DFT results

C18H10CrO5 (P-1)
functional: r2SCAN+rVV10
mean Bader basin volume (Cr): 9.0 Å³
mean Bader basin volume (H): 6.1 Å³
mean Bader basin volume (C): 10.0 Å³
mean Bader basin volume (O): 18.1 Å³

TaVMo (P4/nmm)
functional: r²SCAN
mean Bader basin volume (Ta): 16.4 Å³
mean Bader basin volume (V): 12.2 Å³
mean Bader basin volume (Mo): 18.2 Å³

NaLi₂RhH₆ (P3̄m1, No. 164)
functional: r²SCAN
mean Bader basin volume (Na): 11.1 Å³
mean Bader basin volume (Li): 3.9 Å³
mean Bader basin volume (Rh): 19.5 Å³
mean Bader basin volume (H): 11.0 Å³

LaMgPtAl (Cmc2₁, No. 36)
functional: r²SCAN
mean Bader basin volume (La): 24.0 Å³
mean Bader basin volume (Mg): 7.6 Å³
mean Bader basin volume (Pt): 36.9 Å³
mean Bader basin volume (Al): 19.0 Å³

TiTaMnRu (F4̄3m, No. 216)
functional: r²SCAN
mean Bader basin volume (Ti): 9.2 Å³
mean Bader basin volume (Ta): 14.3 Å³
mean Bader basin volume (Mn): 14.1 Å³
mean Bader basin volume (Ru): 19.8 Å³

LaYAgZn (F4̄3m, No. 216)
functional: r²SCAN
mean Bader basin volume (La): 24.3 Å³
mean Bader basin volume (Y): 18.6 Å³
mean Bader basin volume (Ag): 30.6 Å³
mean Bader basin volume (Zn): 28.1 Å³

Ag2PdF6 (P-31m)
functional: r²SCAN
mean Bader basin volume (Ag): 17.4 Å³
mean Bader basin volume (Pd): 11.0 Å³
mean Bader basin volume (F): 13.6 Å³

Ca3NpPu2N6 (C2/m)
functional: r²SCAN
mean Bader basin volume (Ca): 12.4 Å³
mean Bader basin volume (Np): 16.4 Å³
mean Bader basin volume (Pu): 17.3 Å³
mean Bader basin volume (N): 15.5 Å³

YMgZnAl (F-43m)
functional: r²SCAN
mean Bader basin volume (Y): 17.1 Å³
mean Bader basin volume (Mg): 6.7 Å³
mean Bader basin volume (Zn): 26.1 Å³
mean Bader basin volume (Al): 31.5 Å³

CeGaTe₂ (P2₁/m, No. 11)
functional: r2SCAN+rVV10
mean Bader basin volume (Ce): 21.8 Å³
mean Bader basin volume (Ga): 19.8 Å³
mean Bader basin volume (Te): 36.6 Å³

W2Co3Rh3 (P-6m2)
functional: r²SCAN
mean Bader basin volume (W): 13.5 Å³
mean Bader basin volume (Co): 11.2 Å³
mean Bader basin volume (Rh): 14.5 Å³

HoZnSn₂ (P4/nmm, No. 129)
functional: r²SCAN
mean Bader basin volume (Ho): 17.6 Å³
mean Bader basin volume (Zn): 17.4 Å³
mean Bader basin volume (Sn): 28.2 Å³

KRa4F10 (I4/m)
functional: r²SCAN
mean Bader basin volume (K): 20.1 Å³
mean Bader basin volume (Ra): 27.9 Å³
mean Bader basin volume (F): 17.3 Å³

Ta₃Si₂ (P4/mbm, No. 127)
functional: r²SCAN
mean Bader basin volume (Ta): 15.3 Å³
mean Bader basin volume (Si): 16.1 Å³

Li₂ZrWN₄ (Pmn2₁, No. 31)
functional: r²SCAN
mean Bader basin volume (Li): 3.1 Å³
mean Bader basin volume (Zr): 11.9 Å³
mean Bader basin volume (W): 11.4 Å³
mean Bader basin volume (N): 16.8 Å³

W₂NiB₂ (Immm, No. 71)
functional: r²SCAN
mean Bader basin volume (W): 12.7 Å³
mean Bader basin volume (Ni): 9.8 Å³
mean Bader basin volume (B): 8.0 Å³